Simulation summary

Calculations on a (001)-oriented surface of tetragonal Nb3Au2 [I4/mmm] (22.7 Å thick film) with LDA yield an E_vac − EF of 5.11 eV.

With r²SCAN, we obtain for a neutral N vacancy in HfZrCN [R3m] (28-atom cell, from the pure elements) (remark: doubtful: it includes the strain energy of another functional's geometry) a formation energy of 3.57 eV.

Calculations on a neutral W vacancy (VW) in hexagonal ordered W0.5Mo0.5S2 [P-6m2] ((0001) biaxial strain ε = +2%, 24-atom cell, relative to the pure elements) with PBE+D3(BJ) yield a formation energy of 6.33 eV.

Calculations on rhombohedral Al2NP [R-3m] with PET-OMat-S (machine-learned potential) yield a volume of 12.0 Å^3/atom.

Calculations on tetragonal Sr2RuSnO6 [I4/m] with RPBE (remark: doubtful: it includes the strain energy of another functional's geometry) yield an enthalpy of formation of -1.77 eV atom⁻¹.

Calculations on Sr2AgAuBi2 [P-6m2] with PET-OMAD-S (machine-learned potential) yield a Hill shear modulus of 23.59 GPa, an E_Hill of 59.64 GPa, a C11 of 106.0 GPa, a C12 of 48.03 GPa, a C13 of 20.68 GPa and a C33 of 41.95 GPa.

Calculations on substitutional Pb on the Ga site (PbGa) in a sheet of ordered In0.5Ga0.5Se0.5Te0.5 (site fraction 1/9) with HSE06 yield a maximum atom-resolved spin moment of 0.155 μ_B.

Calculations on Ni substituting for Al (site 1 of 3) in AlGaPAs [Fmm2] (25% Ni) with PBEsol yield a cell parameter a of 7.855 angstrom, a lattice parameter b of 7.741 angstrom, a unit-cell parameter c of 21.94 angstrom, a mean dopant–neighbour distance over the 4 closest atoms of 2.244 angstrom and a ΔV/V (per-atom volumes) of -3.039 %.

With PBE, we obtain for a (11-20)-oriented surface of trigonal InGaNAs [P3m1] (3.8 Å thick film) an ionization potential (IP) of 5.29 eV.

Calculations on a neutral H interstitial in beta-Ge3N4 [P63/m] (28-atom cell, N-rich) with PET-OMat-S+D3(BJ) (machine-learned potential) yield a formation energy of 0.51 eV.

Calculations on a neutral Y vacancy (VY) in trigonal lanthanum yttrium oxide [P3m1] (30-atom supercell, elemental reference states) with PBE (remark: doubtful: it includes the strain energy of another functional's geometry) yield a formation energy of 13.12 eV.

Calculations on a (010)-oriented surface of monoclinic PdNiSi2 [P21/m] (5.1 Å thick film) with PBE (remark: doubtful: it includes the strain energy of another functional's geometry) yield an E_surf of 1.56 J/m2.

With PET-OMAD-S (machine-learned potential), we obtain for a (100)-oriented surface of orthorhombic ScTaB2 [Pmn21] (9.4 Å thick film) an E_surf of 2.92 J/m2.

With r²SCAN, we obtain for neutral interstitial Ge (Ge(i)) in monoclinic ordered Ge0.1Si0.9 [Cm] (30-atom supercell, Ge-rich conditions) a formation energy of 4.49 eV.

Calculations on the (100) surface of TiO2(B) [C2/m] (11.7 Å film) with PBE yield an ionization potential (IP) of 7.51 eV. As measured, TiO2 (anatase, I41/amd) has an ionisation energy of 7.3 eV (valence band maximum relative to vacuum).

With SevenNet-0 (machine-learned potential), we obtain for a 2D sheet of ordered Hf0.5Ti0.5Te0.5Se1.5 a ΔE_mix vs. isostructural 2D HfTiSe4 and 2D HfTiTe4 of -9.202 meV atom⁻¹.